DFT results

At the RPBE//r2SCAN+rVV10 level, the reaction SbH3(g) → SbH2* + H* (dissociative adsorption; SbH2 goes to the Sn atom and H to the Ge atom) at the two atoms of one dimer (bare Ge and bare Sn) on otherwise H-covered Ge(001)-2×1 (2.56 nm² cell) (remark: not checked against measurements; one fragment hasn't reached its own site; other bonds change too) shows a reaction energy from separated reactants to product of -0.72 eV. At the HSE06 on r2SCAN geometries level, an O atom (bonded to 3 Ga; 3.73 Å from the defect) at interstitial H (charge +1; as a hydroxyl; nearest metals Ga at 2.3 Å, Ga at 2.8 Å, Ga at 2.9 Å, Zn at 2.9 Å and Ga at 3.1 Å) in amorphous Ga-Zn-O with Ga:Zn = 5:1 (remark: such values missed their lab check; a learned potential made the glass) shows a ¹⁷O NMR quadrupolar coupling parameter C_Q of 5.06 MHz.